## trigonal ScAgP2S6 (space group P-31c), two-dimensional (2D) nanosheet, number of layers: 2
DFT (r2SCAN) results
conduction band minimum below the vacuum level: 4.1 eV

## rhombohedral Al2CS (space group R3m), (11-20)-oriented surface, 6.9 Å thick film
DFT (PBE) results
conduction band minimum below the vacuum level: 3.7 eV

## rhombohedral NaNCO (space group R3m), (11-20)-oriented surface, 6.9 Å thick film
DFT (LDA) results
conduction band minimum below the vacuum level: 1.9 eV

## geikielite (MgTiO3) (space group R-3), (11-20) surface, 7.6 Å film
DFT (PBEsol) results
conduction band minimum below the vacuum level: 3.9 eV

## alpha-quartz-type BeF2, (0001)-oriented surface, 8.7 Å thick film
DFT (PBEsol) results
conduction band minimum below the vacuum level: 2.6 eV

## tetragonal ZrOSe (space group P4/nmm), (100)-oriented surface, 5.5 Å thick film
DFT (PBE) results
conduction band minimum below the vacuum level: 4.0 eV

## Mg3ZnO4 (space group I4/mmm), (100) surface, 4.3 Å film
HSE06@PBE results
conduction band minimum below the vacuum level: 2.4 eV

## CdSnSeTe (space group R3m), (11-20) surface, 6.4 Å film
DFT (PBEsol) results
conduction band minimum below the vacuum level: 3.6 eV

## lautite (CuAsS), (010)-oriented surface, 3.8 Å thick film
DFT (PBEsol) results
conduction band minimum below the vacuum level: 5.0 eV

## Mg2Ge3O8, (100)-oriented slab, film thickness ~10 Å, plane indexed on the ordered lattice, Sn replacing the outermost Mg atoms
DFT (LDA) results
conduction band minimum below the vacuum level: 3.0 eV

## rutile SnO2 (space group P42/mnm), (100)-oriented surface, 12.1 Å thick film
HSE06@PBE results
conduction band minimum below the vacuum level: 6.6 eV
observed: SnO2 (P42/mnm): electron affinity 4.3 eV

## zinc-blende BP (space group F-43m), (110)-oriented surface, 9.6 Å thick film
r2SCAN+D4 results
conduction band minimum below the vacuum level: 5.0 eV

## Sb4S5Se (space group Cm), sheet, 1 layer
HSE06@PBE results
remark: doubtful
conduction band minimum below the vacuum level: 4.6 eV

## trigonal WSeTe (space group P-3m1), two-dimensional (2D) nanosheet, number of layers: 3
HSE06@PBE results
remark: doubtful
conduction band minimum below the vacuum level: 3.8 eV

## cubic Na3Bi, (110)-oriented surface, 10.8 Å thick film
DFT (r2SCAN) results
conduction band minimum below the vacuum level: 3.1 eV

## ThTe2I2 (space group C2/m), sheet, 2 layers
r2SCAN+D3(BJ) results
conduction band minimum below the vacuum level: 4.3 eV